Q: What does RPBE give for Al-site Ge at the symmetric tilt grain boundary with (112) boundary plane and [1-10] tilt axis in θ-CuAl2 (one solute atom per 0.83 nm²) (remark: not checked against measurements)?
A: The segregation energy at the most stable site, relative to a substitutional site in bulk CuAl2 (negative = favorable segregation) is 0.03 eV.